BaSr2MoN4 in No. 31
functional: r2SCAN+SOC
SOC-induced valence-band spin splitting: 0.00 meV
k-linear spin-splitting coefficient of the valence band: 0.10 eV Å
spin splitting of the conduction band: 7 meV

K3Na2RhF9 in No. 12
functional: r2SCAN shifted to the HSE06 gap
calculated E_onset − Eg: 0.00 eV
E_onset (direct absorption, α = 10/μm): 5.09 eV
589 nm absorption coefficient due to k-conserving transitions: 0.65 per μm
theoretical maximum power conversion efficiency of a 0.5 μm thick solar cell from direct absorption: 17.5 %

ThSiSe in No. 139
functional: r²SCAN
mean imaginary dielectric constant ε₂ due to interband transitions at wavelengths of 800 to 2500 nm: 4.9

C4H13N3NiO6V2 in P-1
functional: r2SCAN+rVV10
effective mass of electrons: 15.00 m0

Cs2LiPS4 in Fddd
functional: r2SCAN+rVV10
atomic volume: 29 Å^3/atom

Ni5Ga6 in No. 71
functional: r²SCAN
Im ε_inter at ħω = 3 eV: 10
Im ε_inter at ħω = 5 eV: 12

EuPtAl2Ge in No. 107
functional: r²SCAN
average Eu Bader charge: 1.37 e
average Pt Bader charge: -3.11 e
average Al Bader charge: 1.73 e
average Ge Bader charge: -1.72 e

Zr2VCo2 in No. 71
functional: r²SCAN
450 nm reflectance: 56 %
550 nm reflectance: 62 %
633 nm reflectance: 64 %
650 nm reflectance: 64 %

Ca3Mg4Pt4 in Immm
functional: r²SCAN
NN Mg–Pt separation: 2.66 Å
NN Ca–Pt separation: 3.02 Å

FeCoGaSi in No. 216
functional: r²SCAN
per-atom electron population of the occupied Fe(3d) states: 7.1
EF-referenced center of mass of the occupied Fe 3d partial DOS: -2.02 eV
per-atom electron population of the occupied Co(3d) states: 8.1
EF-referenced center of mass of the occupied Co 3d partial DOS: -2.19 eV
per-atom electron population of the occupied Ga(4s) states: 1.1
EF-referenced center of mass of the occupied Ga 4s partial DOS: -8.46 eV

Mg14CrSb in P-6m2
functional: r²SCAN
per-atom electron population of the occupied Cr(3d) states: 5.2
EF-referenced center of mass of the occupied Cr 3d partial DOS: -1.94 eV
per-atom electron population of the occupied Sb(5s) states: 1.9
EF-referenced center of mass of the occupied Sb 5s partial DOS: -9.81 eV
per-atom electron population of the occupied Sb(5p) states: 4.7
EF-referenced center of mass of the occupied Sb 5p partial DOS: -3.46 eV

LaScNi2 in Amm2
functional: r²SCAN
Im ε_inter at ħω = 0.5 eV: 58
Im ε_inter at ħω = 0.75 eV: 42
Im ε_inter at ħω = 1 eV: 33
Im ε_inter at ħω = 1.25 eV: 26
Im ε_inter at ħω = 1.5 eV: 19
Im ε_inter at ħω = 2 eV: 20

Nb2Se3S in P-6m2
functional: r2SCAN+rVV10
per-atom electron population of the occupied Nb(4d) states: 4.0
per-atom electron population of the occupied Se(4p) states: 4.3
EF-referenced center of mass of the occupied Se 4p partial DOS: -2.93 eV
per-atom electron population of the occupied S(3p) states: 4.4
EF-referenced center of mass of the occupied S 3p partial DOS: -3.20 eV

NiCo2Te6 in P-31m
functional: r2SCAN+rVV10
Im ε_inter at ħω = 0.5 eV: 32
Im ε_inter at ħω = 0.75 eV: 27
Im ε_inter at ħω = 1 eV: 29
Im ε_inter at ħω = 1.25 eV: 25
Im ε_inter at ħω = 1.5 eV: 22
Im ε_inter at ħω = 2 eV: 21

Tl3BiSc2Te6 in C2/m
functional: r2SCAN+rVV10
formation energy from the elements: -0.8 eV/atom

Ba11Sr4 in No. 136
functional: r²SCAN
density of states at the Fermi level: 1.05 per eV per atom